First-principles data

Task: estimate the ωB97M-V/C-PCM//B3LYP-D4 result for the H$_3$PO$_4$-assisted attack of water on Si(OH)$_3$-OSn(OH)$_3$ (a cluster representing tin silicate) that breaks the Si–O bond in aqueous solution (3 further explicit waters, etchant at 1 mol/L, associative path) (remark: this method missed its lab check; the metal has fewer neighbors than in many solids, so may react far more easily than its film; the metal may hold too few waters; forms with a further bridge, which can be much lower, were left out).
Answer: Gibbs energy barrier at 25 °C (largest rise from the reactants or any minimum reached first) 68.2 kJ/mol and log10 of the Eyring rate per bond in s⁻¹ (25 °C, 1 mol/L of etchant) 0.9

Task: estimate the LAK result for Rb4Au7Sn2 [R-3m] (r2SCAN structure).
Answer: product ρλ of resistivity and mean free path (constant mean free path, along a) 56.2 ×10⁻¹⁶ Ω m², product ρλ of resistivity and mean free path (constant mean free path, along c) 33.7 ×10⁻¹⁶ Ω m² and product ρλ of resistivity and mean free path (constant mean free path, from the conductivity's mean over directions) 46.0 ×10⁻¹⁶ Ω m²

Q: What does RPBE//rev-vdW-DF2 give for the bond scission of adsorbed CH$_3$C(C)NH$_2$ that gives CH$_2$C(C)NH$_2$* and H* on cobalt (0001) (remark: not checked against measurements)?
A: The reaction energy (each species adsorbed separately) is 0.23 eV.

Task: estimate the G0W0 from r2SCAN + r2SCAN+rVV10 relaxation energies result for F on N's site in h-BN [P63/mmc] (remark: the host's gap may be too narrow; not converged with the cell's size; not checked against measurements).
Answer: transition level above valence band (0/-1) 5.47 eV

Q: What does RPBE//rev-vdW-DF2 give for CHCCHO_ads on copper (111) (remark: the same calculation in rev-vdW-DF2 missed its lab check)?
A: The adsorption energy (negative if bound) is -0.70 eV and the formation energy (against CH4(g), H2O(g) and H2(g)) is 6.38 eV.

Task: estimate the TASK on r2SCAN geometries result for SiGe (F-43m) with In replacing 0.926% of the Si atoms (2.2×10²⁰ cm⁻³) (ordered alloy, periodic array of neutral dopants, at the undoped r2SCAN lattice, no spin-orbit coupling) (remark: not checked against measurements).
Answer: shift of the valence band edge on doping (aligned at the host's cores) 0.068 eV, spectral weight kept by the valence band edge 92 %, share of the valence band edge on In 2.4 %, shift of the conduction band edge on doping (aligned at the host's cores) 0.016 eV, spectral weight kept by the conduction band edge 99 % and share of the conduction band edge on In 0.3 %

Q: What does r2SCAN-D4//ωB97X-D3(BJ) give for the gas-phase oxidative addition Co(CO)2(NO) + H2O → CoH(OH)(CO)2(NO) (remark: the same calculation in ωB97M-V missed its lab check on transition metals' reaction enthalpies; spin-contaminated)?
A: The reaction enthalpy at 298 K is 81.4 kJ/mol.

Task: estimate the BEEF-vdW on rev-vdW-DF2 geometries result for an ordered monolayer of the alcohol C8H18O (R-OH → RO* + H*, R = octyl, H* on a surface anion) on bare monoclinic HfO2(001) (3.79 molecules per nm², 1 per cell) (remark: this kind of calculation missed its lab check; such changes were mostly too negative).
Answer: change in work function on coating (the step in the vacuum level, with no band bending) -1.35 eV

Q: What does LAK on r2SCAN geometries give for an O atom (bonded to 2 Ga and 1 Zn; 3.34 Å from the defect) at an O vacancy (charge 0; the missing O was bonded to 1 In and 2 Zn; nearest metals In at 1.7 Å, Zn at 1.7 Å, Zn at 2.9 Å, Ga at 3.1 Å and Ga at 3.3 Å) in InGaZnO$_4$ (amorphous, low density, 5.24 g/cm³) (remark: such values missed their lab check; a learned potential made the glass)?
A: The quadrupole coupling C_Q of ¹⁷O is -3.92 MHz.

Task: estimate the ωB97M-V with measured sublimation enthalpies and rev-vdW-DF2's formation energy of the solid result for the reaction NbI5(g) + 13/2 SiH3Cl(g) → NbSi2(s) + 5/4 SiI4(g) + 13/4 SiH2Cl2(g) + 13/2 H2(g) (remark: this method missed its lab check).
Answer: reaction enthalpy at 298 K -3.73 eV

Task: estimate the r2SCAN+rVV10 result for the reaction BuSH → C4H9* + S* + H* (in which further bonds part too; BuSH = butanethiol) on W (110), bare (1.13 nm² cell).
Answer: Bader charge of the reacting W atom at the transition state 0.24 e, Bader charge of the reacting C atom at the transition state -0.22 e and Bader charge of the reacting S atom at the transition state -0.56 e

Q: What does ωB97M-V/SMD//B3LYP-D4 give for the aqueous cleavage of the Si-O bond of Si(OPO(OH)2)(OSiH3)2-OSiH3 (a cluster model of SiO2) by acid hydrolysis with H3O⁺ (3 further explicit waters, etchant at 1 mol/L, associative path) (remark: this method missed its lab check; probably too high, as the hydronium must stay beside the bond)?
A: The Gibbs energy barrier at 25 °C (largest rise from the reactants or any minimum reached first) is 67.7 kJ/mol, the log10 of the Eyring rate per bond in s⁻¹ (25 °C, 1 mol/L of etchant) is 0.9 and the log10 of the second-order Eyring rate constant per bond in L mol⁻¹ s⁻¹ (25 °C, dilute limit) is 0.9.

Task: estimate the ωB97M-V//r2SCAN+rVV10 result for the reaction Ru(tmm)(CO)3 → Ru(tmm)(CO)2* + CO (Ru(tmm)(CO)3 = tricarbonyl(trimethylenemethane)ruthenium) at a full inhibitor layer of (tert-butyl)(dimethylamino)dimethylsilane (bound by SiMe2(tBu)(NMe2) + H* → SiC6H15* + C2H7N; 2.1 per nm²) on amorphous SiO2 with 4.1 OH per nm² (1.45 nm² cell) (remark: not checked against measurements; one patch of a glass that a learned potential made; the slab has a lower form).
Answer: reaction energy (from the separated reactants to the adsorbed products) 1.16 eV and reaction energy (from the separated reactants to the separated products) 1.03 eV

Task: estimate the r2SCAN+rVV10 result for RuO4 adsorbed on amorphous Al2O3 with 7.2 F per nm² (coverage 0.90 per nm², intact) (remark: one small patch, and a learned potential made the glass; the surface is metastable, as it has a lower form).
Answer: deformation energy of the surface 0.29 eV, deformation energy of the adsorbate 0.06 eV, interaction energy of the deformed adsorbate and surface -1.29 eV, nonlocal dispersion term of the adsorption energy -0.25 eV, zero-point energy change on adsorption 0.03 eV and highest harmonic wavenumber of the adsorbate 1007 cm-1

Q: What does binary-encounter-Bethe (BEB) theory on Hartree-Fock orbitals with an ωB97M-V threshold give for gaseous InH(OH2) (name: aquahydridoindium) (remark: not checked against measurements)?
A: The total electron-impact ionization cross section at 50 eV is 7.19 Å², the total electron-impact ionization cross section at 70 eV is 7.43 Å², the total electron-impact ionization cross section at 100 eV is 7.18 Å², the total electron-impact ionization cross section at 200 eV is 5.83 Å², the total electron-impact ionization cross section at 500 eV is 3.58 Å² and the total electron-impact ionization cross section at 1000 eV is 2.23 Å².

Task: estimate the B3LYP-D4/C-PCM with no outer waters result for [Cu(C$_3$H$_4$N$_2$)(H$_2$O)$_2$]⁺ in aqueous solution (distorted T-shaped, singlet, ligand bound by 1 ring N, protonated at ring N; ligand, in any protonation state: imidazole).
Answer: O-H bond length of the most positive H 0.971 Å, zero-point energy 318.0 kJ/mol and coordination number of Cu 3